DFT results

| Formula | Space group | System | Theory | Ionization potential (IP) [eV] |
|---|---|---|---|---|
| YTiTaO6 | P2/m | (021) face | r2SCAN meta-GGA | 7.42 |
| Ba4Bi2Te | I-42d | (100) face | r2SCAN+rVV10 | 3.57 |